Calculated properties

Task: estimate the DFT (r2SCAN) result for silver aluminium oxide (#194).
Answer: formation energy per atom -2.2 eV atom⁻¹

Q: What does DFT (r2SCAN) give for Cu2NiW (#147)?
A: The formation energy per atom is 0.1 eV atom⁻¹.

Q: What does DFT (r2SCAN) give for Fe3IrY2 (#166)?
A: The formation energy per atom is -0.3 eV atom⁻¹.

Task: estimate the r2SCAN+U result for Gd2O5V (#11).
Answer: formation energy per atom -3.4 eV atom⁻¹

Q: What does DFT (r2SCAN) give for Co3Fe3MnRh (#127)?
A: The formation energy per atom is -0.2 eV atom⁻¹.

Task: estimate the DFT (r2SCAN) result for Ge3Pt (#12).
Answer: formation energy per atom -0.2 eV atom⁻¹

Q: What does r2SCAN+rVV10 give for AuNSSi (#56)?
A: The formation energy per atom is -0.7 eV atom⁻¹.

Q: What does r2SCAN+U+rVV10 give for C2CrMgO6 (#5)?
A: The formation energy per atom is -2.0 eV atom⁻¹.

Task: estimate the DFT (r2SCAN) result for Be7C2N2 (#115).
Answer: formation energy per atom -0.6 eV atom⁻¹

Task: estimate the DFT (r2SCAN) result for GePdSn (#12).
Answer: formation energy per atom -0.3 eV atom⁻¹

Task: estimate the r2SCAN+rVV10 result for Bi4Se5 (P-3m1).
Answer: formation energy per atom -0.4 eV atom⁻¹

Task: estimate the DFT (r2SCAN) result for Al4LaSi3 (#2).
Answer: formation energy per atom -0.2 eV atom⁻¹